Computed values

antifluorite Mg$_{2}$Sn (space group Fm$\bar{3}$m), neutral point defect V$_{\mathrm{Sn}}$, supercell size: 24 atoms by LDA (remark: doubtful) → density of states within about 0.4 eV of the Fermi level 0.228 states/eV per atom
Si$_{3}$C (space group P3m1), point defect P$_{\mathrm{C}}$, 25% P doping by r2SCAN → density of states within about 0.4 eV of the Fermi level 0.148 states/eV per atom
Na$_{2}$IrO$_{3}$ (space group C2/m), neutral point defect V$_{\mathrm{O}}$ (site 2 of 2), supercell size: 36 atoms by PBEsol → density of states within about 0.4 eV of the Fermi level 0.499 states/eV per atom, spin polarisation near the Fermi level -21.52 %, net spin moment of the cell 3.984 μB, largest spin moment on one atom 0.357 μB
TaIrCo$_{2}$ (space group P4/mmm), point defect Ag$_{\mathrm{Ir}}$, 1/8 substitution by PBEsol → density of states within about 0.4 eV of the Fermi level 0.896 states/eV per atom
ordered TaWSe$_{3.5}$Te$_{0.5}$ (space group P1) by optB88-vdW → density of states within about 0.4 eV of the Fermi level 0.481 states/eV per atom
Mg$_{3}$As$_{2}$P$_{4}$ (space group P$\bar{4}$3m) by r2SCAN → density of states within about 0.4 eV of the Fermi level 0.267 states/eV per atom, highest zone-centre vibration of the computed cell 337.2 cm⁻¹
Pt3Zn3Ge2 (space group Pm) by LDA → density of states within about 0.4 eV of the Fermi level 0.328 states/eV per atom
CoCdSb$_{2}$S$_{2}$ (space group Pm), point defect Se$_{\mathrm{S}}$ (next to 2 Cd, 1 Co and 1 Sb), 1/8 substitution by rSCAN → density of states within about 0.4 eV of the Fermi level 0.254 states/eV per atom
HfTaC$_{2}$ (space group P4/mmm) by r2SCAN+rVV10 → density of states within about 0.4 eV of the Fermi level 0.246 states/eV per atom
HfPtSe3Te, P substituting for Te (next to 1 Hf and 2 Pt) in a sheet, 16.7% P by PW91 → density of states within about 0.4 eV of the Fermi level 0.165 states/eV per atom
HfMoZrTi2N5 (space group Cm) by PBE → density of states within about 0.4 eV of the Fermi level 0.400 states/eV per atom
A15 Cr$_{3}$Si, point defect Ga$_{\mathrm{Si}}$, 25% Ga doping by LDA → density of states within about 0.4 eV of the Fermi level 0.710 states/eV per atom
TiNbCN (space group P$\bar{6}$m2), point defect Mn$_{\mathrm{Ti}}$ (next to 5 N), 16.7% Mn doping by PBEsol → density of states within about 0.4 eV of the Fermi level 0.470 states/eV per atom, spin polarisation near the Fermi level -7.94 %, largest spin moment on one atom 2.408 μB
ordered Hf$_{0.6}$Zr$_{0.4}$STe (space group P3m1) by PBE → density of states within about 0.4 eV of the Fermi level 0.250 states/eV per atom
Pt$_{3}$Li$_{3}$ZnGe (space group Pmm2) by LDA → density of states within about 0.4 eV of the Fermi level 0.384 states/eV per atom
TiMoS$_{2}$Se$_{2}$ (space group P3m1), neutral point defect Mo$_{\mathrm{i}}$, supercell size: 24 atoms by GFN1-xTB (tight binding) (remark: doubtful: it relaxed to a cell whose proportions differ from the given one's by over 8%) → density of states within about 0.4 eV of the Fermi level 0.686 states/eV per atom